First-principles data

Compound, System, Functional, Remark, "Binding energy of the complex ((Sn_C–Cᵢ)⁺ from Sn_C⁰ + Cᵢ⁺, positive means attraction) [eV]"
cubic diamond (carbon), Sn_C-Cᵢ complex, r2SCAN, Sn_C–C_i(+1) may not be converged, 2.24